Crystal; Symmetry; Case; Functional; Remark; Result
2H-I2Pb; P-3m1; temperature: 300 K; r2SCAN+rVV10; -; "lattice thermal conductivity within one 100 nm grain (a) 0.82 W/(m K); lattice thermal conductivity within one 100 nm grain (b) 0.82 W/(m K); lattice thermal conductivity within one 100 nm grain (c) 0.37 W/(m K)"
trigonal BaO6TaV; P3; -; r2SCAN; -; "refractive indices for light polarised (across c) 2.166; refractive indices for light polarised (along c) 1.807"
PbIF; P4/nmm; -; r2SCAN+rVV10; -; "mean phonon frequency (Pb) 64 cm-1; mean phonon frequency (I) 72 cm-1; mean phonon frequency (F) 198 cm-1"
CuAu-ordered GaSb0.5As0.5; P-4m2; -; r2SCAN+rVV10; -; "thermal pressure at 300 K (a) 1.2 MPa/K; thermal pressure at 300 K (b) 1.2 MPa/K; thermal pressure at 300 K (c) 1.2 MPa/K"
orthorhombic Ca2O4Pt; Cmmm; n-type carriers; r2SCAN with spin–orbit coupling; -; "Seebeck coefficient at 900 K (doping 1e+18 per cm³) -808 μV/K; Seebeck coefficient at 900 K (doping 1e+19 per cm³) -610 μV/K; Seebeck coefficient at 900 K (doping 1e+20 per cm³) -412 μV/K; Seebeck coefficient at 900 K (doping 1e+21 per cm³) -218 μV/K"
tetragonal Al2S2Se; I4_1md; n-type carriers; HSE06 with spin–orbit coupling; -; "Seebeck coefficient at 300 K (doping 1e+18 per cm³) -368 μV/K; Seebeck coefficient at 300 K (doping 1e+19 per cm³) -181 μV/K; Seebeck coefficient at 300 K (doping 1e+20 per cm³) -54 μV/K"
rhombohedral HgIn4P4S; R3m; -; r2SCAN+rVV10 and r2SCAN; signs depend on the cell's orientation; "piezoelectric stress coefficient (e15) -0.08 C/m²; piezoelectric stress coefficient (e22) -0.07 C/m²; piezoelectric stress coefficient (e31) 0.03 C/m²; piezoelectric stress coefficient (e33) 0.27 C/m²"
half-Heusler PdSnZr; -; -; r2SCAN; signs depend on the cell's orientation; Pockels coefficient (r41) 1.11 pm/V